{"compound": "monoclinic SrGa2As2", "space_group": "P21/c, no. 14", "method": "r2SCAN+rVV10", "K0 [GPa]": 47}